First-principles data

Within DD-PBE0 on HSE06 geometries, B on Si's site next to a vacancy of O in Si2N2O in Cmc21 (charge 0, spin 1/2, about C1 symmetry, nucleus: N with 3 Si at 1.71 to 1.74 Å, 1.74 Å from the atom with the most spin) is found to have an isotropic ¹⁴N hyperfine coupling a of 30.8 MHz, an axial ¹⁴N hyperfine coupling b (A∥ = a + 2b) of 3.30 MHz, a quadrupole coupling eQVzz/h of ¹⁴N of -2.25 MHz and a net spin on the atom (in its Voronoi cell) of 0.068 electrons.
A substitutional zinc impurity (ZnSi) in diamond cubic elemental silicon in Fd-3m (1×10^20 uncharged defects per cm³, each with 2 unpaired electrons) was studied in HSE06 (partly with r2SCAN force constants) + T-matrix and Boltzmann transport (remark: the same calculation in r2SCAN missed its lab check; leaves out scattering by the defect's spin or reorientation; rough, as its electronic state depends on the k-points), where its lattice thermal conductivity at 200 K equals 102 W/(m K), its lattice thermal conductivity at 400 K equals 56.4 W/(m K) and its lattice thermal conductivity at 600 K equals 40.7 W/(m K).
polar orthorhombic (Pca21) ZrO₂ with Ca on 3.12% of the cation sites and compensating vacancies on 1.56% of the O sites ((111) film with ε_xx = ε_yy = +2% in the film plane, one quasirandom Zr₃₁CaO₆₃ supercell, monodomain, index 1 for the long axis, index 3 for the polarization direction relative to fluorite) was studied in LDA (remark: not checked against measurements), where its elastic constant C11 equals 311 GPa, its elastic constant C22 equals 374 GPa, its elastic constant C33 equals 374 GPa, its elastic constant C23 equals 126 GPa, its elastic constant C13 equals 106 GPa and its elastic constant C12 equals 136 GPa.
Within transition-state theory on rev-vdW-DF2//r2SCAN+rVV10, MoCl5 adsorbed on a full inhibitor layer of (dimethylamino)trimethylsilane (bound by SiMe3(NMe2) → SiC5H14N* + ½ H2; 1.9 per nm²) on bare ruthenium(0001) (1.57 nm² surface unit cell, gas-phase pressure of 10 Pa) (remark: not checked against measurements; the inhibitors move aside, over an unknown barrier; with estimated vibrations) is found to have a log10 of the equilibrium fractional coverage by the intact molecule, ignoring reactions (400 °C) of 0.0.
H2S adsorbed on bare rutile GeO2(110) (coverage 0.93 per nm², reacted: split into SH (on Ge) and H (on O), 1 S-H bond opened) was studied in r2SCAN+rVV10, where its net Bader charge on the adsorbate's original atoms equals 0.24 e and its vacuum level shift on adsorption equals -0.38 eV.
An O atom (bonded to 2 In and 1 Ga at 1.82 to 2.16 Å) in amorphous InGaZnO4 (defect-free, quenched sample 2) was studied in HSE06 on r2SCAN geometries (remark: such values missed their lab check; a learned potential made the glass), where its quadrupole coupling C_Q of ¹⁷O equals 3.99 MHz.
rock-salt MgO with 2 Be for Mg in 16 formula units (one quasi-random cell, (001) film at -2% biaxial strain, space group P1, pseudocubic axes a ≤ b, single domain at 0 K and fixed strain) was studied in LDA (remark: not checked against measurements; r2SCAN+rVV10 misses the rise in permittivity seen in real (Be,Mg)O films), where its permittivity between fields of ±1 MV/cm (normal to the film) equals 11.4, its polarization induced by 1 MV/cm (normal to the film) equals 0.92 μC/cm² and its energy density stored at 1 MV/cm (normal to the film) equals 0.46 J/cm³.
the gas-phase dissociation SiEt(NMe2) → Si(NMe2) + C2H5 was studied in ωB97M-V//ωB97X-D3(BJ) (remark: not checked against measurements), where its bond dissociation energy at 0 K equals 2.94 eV.